DFT results

compound	space group	theory	remark	result
hexagonal cobalt silicide (Co3Si)	P63/mmc	rev-vdW-DF2	-	d_min(Co-Co) 2.426 angstrom; nearest Co–Si separation 2.428 angstrom
Σ3 (111) twin boundary in B20 CoSi	-	r2SCAN meta-GGA	-	min. Co-Co interatomic distance, d_min 2.59 angstrom; shortest Co-Si contact 2.22 angstrom; min. Si-Si interatomic distance, d_min 2.55 angstrom
Σ17 (410)[001] symmetric tilt grain boundary in fluorite CoSi2	-	r2SCAN meta-GGA	a lower structure may exist	min. Co-Co interatomic distance, d_min 2.55 angstrom; shortest Co-Si contact 2.21 angstrom; min. Si-Si interatomic distance, d_min 2.36 angstrom
CoP	Pnma	rev-vdW-DF2	-	d_min(Co-Co) 2.598 angstrom; nearest Co–P separation 2.192 angstrom; d_min(P-P) 2.706 angstrom